{"compound": "initially bare Ir(100), after adsorbing 27.2 O per nm²", "system": "reaction O(g) → O(surface), 1.18 nm² cell", "method": "RPBE//r²SCAN+rVV10", "remark": "r2SCAN+rVV10 missed its lab check; a rebuilt layer, which a real surface needn't reach", "mean reaction energy (from zero up to this coverage) [eV]": -3.76}
{"compound": "β-Si₃N₄(101̄0) bearing 4.5 NH₂ and 4.5 NH per nm², following the adsorption of 6.0 HCl per nm²", "system": "reaction HCl(g) → HCl(surface, split or whole), surface unit cell of 1.32 nm²", "method": "RPBE//r²SCAN+rVV10", "remark": "not checked against measurements", "mean reaction energy (from zero up to this coverage) [eV]": -0.69, "mean reaction energy (from 4.5 per nm² up to this coverage) [eV]": -0.31}